Calculated properties

Within MS0, GeH2Br2 (C2/m) (remark: doubtful) is found to have a hole effective mass (harmonic mean over directions) of 1.728 mₑ.